DFT results

We ran DD-r2SCANH with spin-orbit coupling on Na3CuC4 [I-4m2, #119] and found that its calculated band gap is 4.05 eV.
When Cu2Zn2Al4Te9 [P1, #1] is calculated with HSE06, the calculated band gap is 2.28 eV.
We ran HSE06 on NaInSn2 [P212121, #19] and found that its calculated band gap is 0.40 eV.
We ran r2SCAN+rVV10 on Be3P2 [I41/acd, #142] and found that its calculated band gap is 1.16 eV.
We ran HSE06 on Cs2ZnSiS4 [C2] and found that its calculated band gap is 4.41 eV.
When gamma-Ag3SI is calculated with r2SCAN+D4, the calculated band gap is 0.98 eV. Measurements on Ag3SI (β, Pm-3m) find an optical gap of 1.11 eV (298 K, annealed, photoacoustic spectroscopy).
We ran DD-r2SCANH with spin-orbit coupling on NaLaS2 [R3m, #160] and found that its calculated band gap is 4.04 eV.
We ran HSE06 on LiBe2P2N5 [Cmc21, #36] and found that its calculated band gap is 6.27 eV.
When NaLiAgSb [F-43m] is calculated with HSE06, the calculated band gap is 0.55 eV.
We ran r2SCAN on Te2SO7 [Pmn21, #31] and found that its calculated band gap is 3.42 eV.
We ran r2SCAN+D4 on LiAsTeS [Pm, #6] and found that its calculated band gap is 0.24 eV.
When GePO2F5 [C2, #5] is calculated with r2SCAN, the calculated band gap is 6.01 eV.
When Fe3Sn2Sb [P6/mmm, #191] is calculated with PBE, the calculated band gap is 0.00 eV.
When Rb3Bi [P63/m] is calculated with HSE06, the calculated band gap is 0.00 eV.
When Ba3Er2O6 [Cmcm, #63] is calculated with HSE06 (remark: 4f levels left out), the calculated band gap is 3.96 eV.
When Li2TcBr6 [R-3, #148] is calculated with r2SCAN+rVV10, the calculated band gap is 1.83 eV.
We ran GW (G0W0 from r2SCAN) on LiAuI4 [P21/c] (start: r²SCAN) and found that its calculated band gap is 1.38 eV.
When MgPH2Br [Pmmn, #59] is calculated with r2SCAN, the calculated band gap is 3.69 eV.
When Fe2HfN3 [R3m, #160] is calculated with r2SCAN, the calculated band gap is 0.13 eV.
We ran HSE06 on corundum-type Tl2O3 and found that its calculated band gap is 0.00 eV. Experiment gives Tl2O3 (Ia-3) a band gap of 1.4 eV.
When SrCaAgZn [F-43m, #216] is calculated with r2SCAN, the calculated band gap is 0.00 eV.
We ran HSE06 on AgBi2AuSe4 [C2/c, #15] and found that its calculated band gap is 1.32 eV.
When OsSbTe [P21/c, #14] is calculated with r2SCAN+rVV10, the calculated band gap is 0.99 eV.
When Bi2CrO6 [I-42m] is calculated with HSE06, the calculated band gap is 3.50 eV. In experiments on Bi2CrO6 (phase not stated), the band gap is 2.05 eV.
We ran r2SCAN+rVV10 on Sn2OI2 [Ibam] and found that its calculated band gap is 1.67 eV.
We ran HSE06 on CsBF4 [P42/nmc] and found that its calculated band gap is 9.99 eV.
We ran r2SCAN+U+rVV10 on RbVWBr6 [P312] and found that its calculated band gap is 3.01 eV.
We ran r2SCAN on La2MnNbO6 [P21/c, #14] and found that its calculated band gap is 0.40 eV.
We ran r2SCAN on Hf2ON2 [P-3m1, #164] and found that its calculated band gap is 2.14 eV.
When Bi2O2S [Pnnm] is calculated with optB86b-vdW, the calculated band gap is 0.84 eV.
When K2CoO3 [C2/m, #12] is calculated with HSE06, the calculated band gap is 2.98 eV.
We ran r2SCAN+rVV10 on Cr(OH)3 [P1] and found that its calculated band gap is 3.42 eV. Experimentally, Cr(OH)3 (phase not stated) has an optical gap of 2.4 eV (anodic passive film on chromium, photocurrent spectroscopy).